Simulation summary

the reaction SiF4* → SiF3* + F* on Mo(110) by harmonic transition-state theory on RPBE//rev-vdW-DF2 (remark: the saddle is mainly another motion than the bond's breaking; the reactant is unbound in this method, so this means little) => log10 of the forward rate constant in s⁻¹ (200 °C) 6.8, log10 of the forward rate constant in s⁻¹ (300 °C) 7.7, log10 of the forward rate constant in s⁻¹ (400 °C) 8.3
the reaction IrO(Cp)* → Ir(Cp)* + O* on Ir(211) by harmonic transition-state theory on rev-vdW-DF2 (remark: this method missed its lab check on barriers) => log10 of the forward rate constant in s⁻¹ (200 °C) 9.1, log10 of the forward rate constant in s⁻¹ (300 °C) 9.7, log10 of the forward rate constant in s⁻¹ (400 °C) 10.2, log10 of the backward rate constant in s⁻¹ (300 °C, per site at unit coverages) 1.7
surface reaction MoO₂Cl₂(ad) → MoOCl₂(ad) + O(ad) on the Si termination of tetragonal MoSi₂(112) in the presence of preadsorbed Si (16.9 atoms per nm²), cell cross-section 1.24 nm^2 by harmonic transition-state theory on optB88-vdW//rev-vdW-DF2 (remark: the same calculation in rev-vdW-DF2 missed its lab check on clean surfaces' barriers; the surface itself rearranges; the layer rearranges into a lower form than its reference; the layer has a lower arrangement that the search missed; the saddle has no imaginary mode on a rigid slab; counts from the reactant's rearranged layer; the top may be too high, as its layer is in a higher form than the reactant's; the saddle is mainly another motion than the bond's breaking; may be too fast, as any rise to the separated fragments isn't counted; further bonds break past the saddle) => log10 of the forward rate constant in s⁻¹ (200 °C) 8.5, log10 of the forward rate constant in s⁻¹ (300 °C) 8.9, log10 of the forward rate constant in s⁻¹ (400 °C) 9.3
the reaction Ru(chd)(CO)3* + O* → Ru(CO)3* + cyclo[CH(O)CH2CH2CHCHCH]* on Ru(0001) precovered with 7.5 O per nm², 1.59 nm² cell, chd: 1,3-cyclohexadiene by harmonic transition-state theory on optB88-vdW//rev-vdW-DF2 (remark: the same calculation in rev-vdW-DF2 missed its lab check on clean surfaces' barriers; the barrier may be too high, as the path starts above the reactants' lowest state; only an estimate, as no saddle converged; may be too fast, as any rise to the separated fragments isn't counted) => log10 of the forward rate constant in s⁻¹ (200 °C, per site at unit coverages) -18.4, log10 of the forward rate constant in s⁻¹ (300 °C, per site at unit coverages) -12.5, log10 of the forward rate constant in s⁻¹ (400 °C, per site at unit coverages) -8.3
N₂H₄* → 2 NH₂* on Cl-precovered Rh(111) (4.0 Cl/nm²), cell cross-section 1.01 nm^2 by harmonic transition-state theory on RPBE//rev-vdW-DF2 => log10 of the forward rate constant in s⁻¹ (200 °C) 9.3, log10 of the forward rate constant in s⁻¹ (300 °C) 10.0, log10 of the forward rate constant in s⁻¹ (400 °C) 10.5, log10 of the backward rate constant in s⁻¹ (300 °C, per site at unit coverages) 1.4
the reaction CH3NH* → CH3N* + H* on Mo/N-terminated β-Mo2N(001) by harmonic transition-state theory on optB88-vdW//rev-vdW-DF2 (remark: the same calculation in rev-vdW-DF2 missed its lab check on barriers) => log10 of the forward rate constant in s⁻¹ (200 °C) 2.0, log10 of the forward rate constant in s⁻¹ (300 °C) 4.0, log10 of the forward rate constant in s⁻¹ (400 °C) 5.3, log10 of the backward rate constant in s⁻¹ (300 °C, per site at unit coverages) -0.1
CH₃N(ads) → CH₃(ads) + N(ads) on Si-terminated C54-phase TiSi₂(111) by harmonic transition-state theory on RPBE//rev-vdW-DF2 => log10 of the forward rate constant in s⁻¹ (200 °C) -2.0, log10 of the forward rate constant in s⁻¹ (300 °C) 0.8, log10 of the forward rate constant in s⁻¹ (400 °C) 2.8